LDA gives Pb4Te3S (space group No. 221) a volume of 30.3 Å³ per atom. PBEsol predicts that Hf2CSn MAX phase has a density of states within about 0.4 eV of the Fermi energy of 0.339 states/eV per atom. PET-OMat-S (machine-learned potential) gives the (100) surface of Fe2GaAs (space group P21) (4.5 Å film) a surface energy σ of 0.85 J/m2. LDA predicts that a two-dimensional (2D) nanosheet of PtSTe (space group No. 186) (layer count 1) has a density of states within about 0.2 eV of the Fermi energy of 1.182 states/eV per atom. PBE gives the (010) surface of Zr2GaBi (space group Amm2) (7.8 Å film) an E_vac − E_F of 3.87 eV. PBEsol gives the (110) face of Fe-Co-Ni compound FeCoNi (space group No. 107) (film 6.9 angstroms in thickness) an E_vac − E_F of 4.69 eV. rev-vdW-DF2 gives Pt_{i}^× in Pt2S2SeTe (space group No. 156) (24-site supercell) a density of states within about 0.4 eV of the Fermi energy of 0.333 states/eV per atom. r2SCAN gives the (100) surface of Pb5S4Se (space group C2/m) (12.3 Å film) a surface energy σ of 0.41 J/m2. PBEsol predicts that the La-Pt-In-Ga compound La3Pt3In2Ga (space group No. 38) has a calculated band gap of 0.00 eV. PET-OMat-S (machine-learned potential) predicts that Co4SiV (space group No. 26) has a formation energy per atom of -0.31 eV atom⁻¹. LAK predicts that B3 BeTe (110) (film 6.0 angstroms in thickness) has a VBM depth below vacuum of 5.56 eV. PBE gives Ag2Cu3Cl4Br (space group No. 160) (remark: doubtful: the gap is so narrow that the bands may be crossed or inverted) a calculated smallest valence-to-conduction band gap at the same k-point of 0.141 eV. PBEsol predicts that the (11-20) surface of wurtzite InN (space group P63mc) (5.3 Å film) has an electron affinity of 4.87 eV. As measured, InN (P63mc) has an electron affinity of 5.8 eV (approximate). MACE-MPA-0 (machine-learned potential) predicts that In2Te5 (space group I4/m) has a formation energy per atom of -0.25 eV atom⁻¹. As measured, In2Te5 (phase not stated) has a formation enthalpy of -45.8 kcal/mol, or -0.284 eV/atom (298 K). LDA predicts that WMo (space group Imma) has a density of states within about 0.2 eV of the Fermi energy of 0.537 states/eV per atom and a ⟨v_F⟩ of 7.124 10⁵ m/s. PBE predicts that the (0001) face of aluminum phosphide (AlP) (space group No. 166) (film 6.6 angstroms in thickness) has a mean nearest-neighbour (NN) spacing of 2.256 Å, a distance between the top and bottom atomic planes of the slab of 5.409 Å and a shortest interatomic distance of 2.256 Å.